Calculated properties

crystal & system & method & remark & result \\
\hline
monoclinic zirconia & Ge dopant on a Zr site paired with a Mg dopant on a Zr site, charge -2, atom: Mg with 7 O at 2.09 to 2.65 Å, part of the defect & PBEsol ΔSCF on r2SCAN geometries & such values missed their lab check, which had only other elements; the frozen core may make Mg's shifts 10 to 20% too large & ΔEB(Mg 2p) relative to Mg_Zr (q = -2) 0.24 eV \\
diamond cubic silicon & substitutional I, charge +2, 1 unpaired electron, no free-carrier scattering, 1e20 defects/cm³, 300 K, relaxation-time approximation & r2SCAN + T-matrix and Boltzmann transport & this method missed its lab check on dopants that give free carriers; leaves out scattering by the defect's spin or reorientation & 50% accumulation frequency of the lattice thermal conductivity 1.5 THz; MFP at the 50% point of the phonon thermal conductivity accumulation function 440 nm \\
clean monoclinic HfO2(001) surface & surface Hf atom (bonded to 6 O, and to O of the adsorbate; 1.2 Å below the adsorbate-free surface's top heavy atom) beside intact adsorbed CO2, coverage 0.95 per nm² & r2SCAN+rVV10 & the surface is metastable, as it has a lower form & smallest bond length d(Hf–O) 1.99 Å; d_max(Hf–O) 2.30 Å; substrate–adsorbate bond distance d(Hf–O) 2.28 Å \\
hexagonal gallium nitride & Li dopant on a Ga site paired with a Mn dopant on a Ga site, charge -2, Cs symmetry, local vibrational mode: the 2nd highest of 8, in a phonon gap & PBEsol at r2SCAN's lattice & its lab check passed, but had no case like this & ω_harm 511 1/cm \\